Simulation summary

Q: What does rev-vdW-DF2 give for PtCl2(CO)2 adsorbed on Si-terminated PtSi(011) (axes b < a < c) (remark: a pose with a barely broken bond is lower; some starts fell apart, so it may be short-lived)?
A: The closest Pt(ads)–Si(surf) contact is 2.43 Å, the shortest platinum-platinum bond from adsorbate to surface is 2.78 Å, the closest C(ads)–Si(surf) contact is 1.93 Å, the closest Cl(ads)–Pt(surf) contact is 2.66 Å, the maximum Pt–C bond distance in the adsorbate is 2.09 Å and the maximum C–O bond distance in the adsorbate is 1.19 Å.